Simulation summary

formula & case & method & remark & net Ru atom uptake per ALD cycle at 300 °C [atoms/nm²] \\
\hline
Ru(C₆H₆)(chd)/purge/H₂/purge cycle for thermal Ru ALD on Ru(0001) & doses: 10 Pa for 2 s then 100 Pa for 10 s, with 5 s purges, chd: 1,3-cyclohexadiene & a mean-field microkinetic model on r²SCAN+rVV10//rev-vdW-DF2 (worse than guessing on published processes) & this model missed its lab check; the model has no sink for the precursor's carbon, so any that stays limits growth; no growth of Ru, with solid C favoured; that may be false, as this functional puts deposition too far uphill; a gap in growth may be false, as a full layer can jam in the model & 0.047 \\